Calculated properties

r2SCAN + Kubo-Greenwood on PBEsol geometries predicts that randomly placed P atoms on Al sites in cubic Al (space group Fm-3m) (defect-to-lattice-site ratio 12.0:100, frozen ions, orientationally averaged) (remark: not checked against measurements) has a residual resistivity of 29.3 μΩ cm and a residual resistivity per defect concentration of 2.4 μΩ cm per % of sites.
LDA + Kubo-Greenwood on PBEsol geometries gives Ru₆₅Al₃₅ in amorphous form (liquid-quenched, without atomic vibrations) (remark: the same calculation in r2SCAN missed its lab check on glasses; a learned potential made the glass) a residual resistivity of 149 μΩ cm.
r2SCAN + Kubo-Greenwood on PBEsol geometries gives randomly placed Al vacancies in Al3Ti (space group I4/mmm) (D022 structure, 6.2 per 100 lattice sites, or 8% of the Al sites, atoms at rest, averaged over directions) (remark: not checked against measurements) a residual resistivity of 107 μΩ cm and a residual resistivity per defect concentration of 17 μΩ cm per % of sites.
r2SCAN + Kubo-Greenwood on PBEsol geometries predicts that antisite disorder in orthorhombic NiSi (space group Pnma) (long-range order parameter S = 0.90, with 1 fully ordered and 0 fully disordered, static lattice, directionally averaged) (remark: not checked against measurements) has a residual resistivity of 61.1 μΩ cm.
r2SCAN + Kubo-Greenwood on PBEsol geometries gives randomly placed interstitial O atoms in hexagonal Ti (space group P6₃/mmc) (defect-to-lattice-site ratio 12.0:100, frozen ions, orientationally averaged) (remark: not checked against measurements) a residual resistivity of 104 μΩ cm and a residual resistivity per defect concentration of 8.7 μΩ cm per % of sites.
PBEsol + Kubo-Greenwood predicts that antisite disorder in Al3Sc (space group Pm-3m) (long-range order parameter 0.49, where 1 is ordered and 0 random, atoms at rest, averaged over directions) (remark: not checked against measurements) has a residual resistivity of 87.5 μΩ cm.
r2SCAN + Kubo-Greenwood on PBEsol geometries gives TiN in amorphous form (liquid-quenched, without atomic vibrations) (remark: this method missed its lab check on glasses; one sample is partly crystalline; a learned potential made the glass) a residual resistivity of 253 μΩ cm.
LDA + Kubo-Greenwood on PBEsol geometries gives Cu₆₅C₃₅ in amorphous form (liquid-quenched, without atomic vibrations) (remark: the same calculation in r2SCAN missed its lab check on glasses; the cells have too few levels near the Fermi level for a sure extrapolation; the true value may be far higher, owing to localization; some light atoms bonded to each other; not fully relaxed; a learned potential made the glass) a residual resistivity of 322 μΩ cm.
LDA + Kubo-Greenwood on PBEsol geometries gives randomly placed F atoms on Rh sites in cubic AlRh (space group Pm-3m) (2.8 defects per 100 lattice sites, i.e. 6% of the Rh sublattice, static lattice, directionally averaged) (remark: not checked against measurements; many defects may have changed form on relaxing) a residual resistivity of 75.7 μΩ cm and a residual resistivity per defect concentration of 27 μΩ cm per % of sites.
r2SCAN + Kubo-Greenwood on PBEsol geometries predicts that randomly placed interstitial O atoms in cubic RuSi (space group Pm-3m) (defect-to-lattice-site ratio 6.1:100, frozen ions, orientationally averaged) (remark: not checked against measurements) has a residual resistivity of 162 μΩ cm and a residual resistivity per defect concentration of 26 μΩ cm per % of sites.
PBEsol + Kubo-Greenwood predicts that randomly placed C atoms on Si sites in cubic NiSi₂ (space group Fm-3m) (12.1 defects per 100 lattice sites, i.e. 18% of the Si sublattice, static lattice, directionally averaged) (remark: not checked against measurements; the lattice partly rebuilt itself on relaxing; a cell changed shape, which a film might not allow; not fully relaxed) has a residual resistivity of 183 μΩ cm and a residual resistivity per defect concentration of 15 μΩ cm per % of sites.
LDA + Kubo-Greenwood on PBEsol geometries predicts that randomly placed Si atoms on Pd sites in orthorhombic PdSi (space group Pnma) (6.2 defects per 100 lattice sites, i.e. 12% of the Pd sublattice, static lattice, directionally averaged) (remark: not checked against measurements; a cell changed shape, which a film might not allow) has a residual resistivity of 106 μΩ cm and a residual resistivity per defect concentration of 17 μΩ cm per % of sites.
PBEsol + Kubo-Greenwood predicts that antisite disorder in cubic Cr₃Si (space group Pm-3n) (long-range order parameter S = 0.75, with 1 fully ordered and 0 fully disordered, static lattice, directionally averaged) (remark: not checked against measurements) has a residual resistivity of 99.8 μΩ cm.
r2SCAN + Kubo-Greenwood on PBEsol geometries predicts that antisite disorder in CuAl2 (space group I4/mcm) (long-range order parameter 0.51, where 1 is ordered and 0 random, atoms at rest, averaged over directions) (remark: not checked against measurements; the lattice partly rebuilt itself on relaxing; a cell changed shape, which a film might not allow) has a residual resistivity of 39.3 μΩ cm.
r2SCAN + Kubo-Greenwood on PBEsol geometries predicts that randomly placed interstitial O atoms in IrAl (space group Pm-3m) (6.1 per 100 lattice sites, atoms at rest, averaged over directions) (remark: not checked against measurements; spin-orbit coupling, which is left out, would probably raise it; a cell changed shape, which a film might not allow; not fully relaxed) has a residual resistivity of 159 μΩ cm and a residual resistivity per defect concentration of 26 μΩ cm per % of sites.
LDA + Kubo-Greenwood on PBEsol geometries predicts that randomly placed interstitial C atoms in cubic CoSi (space group P2₁3) (defect-to-lattice-site ratio 6.2:100, frozen ions, orientationally averaged) (remark: not checked against measurements; unreliable and perhaps mostly an artifact, as the method gives even the perfect crystal a sizable resistivity; the host has few or slow carriers, so it may be off severalfold; the interstitials may not be on their most stable site; another site could change it twofold or more; a cell changed shape, which a film might not allow; not fully relaxed) has a residual resistivity of 364 μΩ cm and a residual resistivity per defect concentration of 58 μΩ cm per % of sites.
r2SCAN + Kubo-Greenwood on PBEsol geometries predicts that antisite disorder in WSi2 (space group I4/mmm) (long-range order parameter 0.90, where 1 is ordered and 0 random, atoms at rest, averaged over directions) (remark: not checked against measurements; the true value may be far higher, owing to localization; the host has few or slow carriers, so it may be off severalfold; spin-orbit coupling, which is left out, would probably raise it) has a residual resistivity of 402 μΩ cm.
PBEsol + Kubo-Greenwood predicts that randomly placed Lu atoms on Al sites in cubic LuAl₂ (space group Fd-3m) (5.9 defects per 100 lattice sites, i.e. 9% of the Al sublattice, static lattice, directionally averaged) (remark: not checked against measurements) has a residual resistivity of 125 μΩ cm and a residual resistivity per defect concentration of 21 μΩ cm per % of sites.
PBEsol + Kubo-Greenwood gives randomly placed Cl atoms on Cu sites in cubic Cu (space group Fm-3m) (defect-to-lattice-site ratio 2.9:100, frozen ions, orientationally averaged) (remark: not checked against measurements) a residual resistivity of 20.5 μΩ cm and a residual resistivity per defect concentration of 7.1 μΩ cm per % of sites.
r2SCAN + Kubo-Greenwood on PBEsol geometries predicts that randomly placed Nb vacancies in hexagonal NbSi₂ (space group P6₂22) (12.2 defects per 100 lattice sites, i.e. 37% of the Nb sublattice, static lattice, directionally averaged) (remark: not checked against measurements) has a residual resistivity of 207 μΩ cm and a residual resistivity per defect concentration of 17 μΩ cm per % of sites.
PBEsol + Kubo-Greenwood gives randomly placed Si atoms on Co sites in Co (space group P63/mmc) (12.0 per 100 lattice sites, begun with parallel moments, atoms at rest, averaged over directions, two spin channels in parallel) (remark: not checked against measurements; spin mixing could raise it) a residual resistivity of 44.8 μΩ cm and a residual resistivity per defect concentration of 3.7 μΩ cm per % of sites.
r2SCAN + Kubo-Greenwood on PBEsol geometries gives antisite disorder in CuAl (space group C2/m) (long-range order parameter 0.50, where 1 is ordered and 0 random, atoms at rest, averaged over directions) (remark: not checked against measurements; not fully relaxed) a residual resistivity of 41.2 μΩ cm.
LDA + Kubo-Greenwood on PBEsol geometries predicts that antisite disorder in cubic AlRu (space group Pm-3m) (long-range order parameter S = 0.00, with 1 fully ordered and 0 fully disordered, static lattice, directionally averaged) (remark: not checked against measurements; run without spin, though such a defect may be magnetic; a cell changed shape, which a film might not allow) has a residual resistivity of 182 μΩ cm.
LDA + Kubo-Greenwood on PBEsol geometries predicts that randomly placed Ru vacancies in tetragonal Al₃Ru₂ (space group I4/mmm) (3.0 defects per 100 lattice sites, i.e. 8% of the Ru sublattice, static lattice, directionally averaged) (remark: not checked against measurements) has a residual resistivity of 64.9 μΩ cm and a residual resistivity per defect concentration of 22 μΩ cm per % of sites.
PBEsol + Kubo-Greenwood gives antisite disorder in cubic CaAl₂ (space group Fd-3m) (long-range order parameter S = 0.01, with 1 fully ordered and 0 fully disordered, static lattice, directionally averaged) (remark: not checked against measurements; the lattice partly rebuilt itself on relaxing; a cell changed shape, which a film might not allow) a residual resistivity of 149 μΩ cm.
r2SCAN + Kubo-Greenwood on PBEsol geometries gives randomly placed Zr atoms on Al sites in Al3Zr (space group I4/mmm) (D023 structure, 5.8 per 100 lattice sites, or 8% of the Al sites, atoms at rest, averaged over directions) (remark: not checked against measurements) a residual resistivity of 147 μΩ cm and a residual resistivity per defect concentration of 25 μΩ cm per % of sites.
LDA + Kubo-Greenwood on PBEsol geometries predicts that Ir₆₅O₃₅ in amorphous form (liquid-quenched, without atomic vibrations) (remark: the same calculation in r2SCAN missed its lab check on glasses; its elements have begun to separate, so it may depend on the cell's size; a learned potential made the glass) has a residual resistivity of 157 μΩ cm.
r2SCAN + Kubo-Greenwood on PBEsol geometries gives randomly placed Al atoms on Re sites in orthorhombic ReAl₆ (space group Cmcm) (6.1 defects per 100 lattice sites, i.e. 43% of the Re sublattice, static lattice, directionally averaged) (remark: not checked against measurements; the perfect host distorts too) a residual resistivity of 83.1 μΩ cm and a residual resistivity per defect concentration of 14 μΩ cm per % of sites.
PBEsol + Kubo-Greenwood predicts that randomly placed Ta vacancies in cubic TaN (space group Fm-3m) (12.0 defects per 100 lattice sites, i.e. 24% of the Ta sublattice, static lattice, directionally averaged) (remark: not checked against measurements; the true value may be far higher, owing to localization; the perfect host distorts too; part may come from the host's own distortion) has a residual resistivity of 278 μΩ cm and a residual resistivity per defect concentration of 23 μΩ cm per % of sites.
r2SCAN + Kubo-Greenwood on PBEsol geometries predicts that randomly placed Si atoms on Pt sites in tetragonal Pt₂Si (space group I4/mmm) (6.1 defects per 100 lattice sites, i.e. 9% of the Pt sublattice, static lattice, directionally averaged) (remark: not checked against measurements; over 15% unsure, as the sampled cells differ; spin-orbit coupling, which is left out, would probably raise it; even the perfect host changes shape in PBEsol, so it may not keep this structure; many defects may have changed form on relaxing; a cell changed shape, which a film might not allow) has a residual resistivity of 70.3 μΩ cm and a residual resistivity per defect concentration of 12 μΩ cm per % of sites.
PBEsol + Kubo-Greenwood predicts that randomly placed Al atoms on Ta sites in trigonal Ta₂N (space group P-3m1) (3.0 defects per 100 lattice sites, i.e. 5% of the Ta sublattice, static lattice, directionally averaged) (remark: not checked against measurements) has a residual resistivity of 26.2 μΩ cm and a residual resistivity per defect concentration of 8.6 μΩ cm per % of sites.
r2SCAN + Kubo-Greenwood on PBEsol geometries gives randomly placed Al vacancies in cubic AlPt (space group P2₁3) (6.2 defects per 100 lattice sites, i.e. 12% of the Al sublattice, static lattice, directionally averaged) (remark: not checked against measurements; may be somewhat high, as the method gives the perfect crystal a resistivity too; the host has few or slow carriers, so it may be off severalfold; spin-orbit coupling, which is left out, would probably lower it) a residual resistivity of 78.7 μΩ cm and a residual resistivity per defect concentration of 13 μΩ cm per % of sites.